compound; space group; system; theory; remark; result
ordered Zr0.8Ti0.2C; I4/mmm; (110) surface, 9.2 Å thick film; HISS; doubtful: it includes the strain energy of another functional's geometry; specific surface energy 1.7 J/m^2
Tl2CdSnCl6; R3; Bi substituting for Sn, 1 in 4; r2SCAN; -; "lattice parameter along the a axis 7.541 Å; unit-cell edge length c 18.47 Å; average distance from the impurity site to the 6 nearest atoms 2.755 Å; volume change per atom 1.165 %"
Al4CoIrRh; Amm2; -; HSE06; -; DOS within ~0.4 eV of EF 0.296 states/eV per atom
Ag2Cl6Zr; R-3; (0001) surface, 17.5 Å thick film; PET-MAD-S 1.6 (machine-learned potential); -; specific surface energy 0.0 J/m^2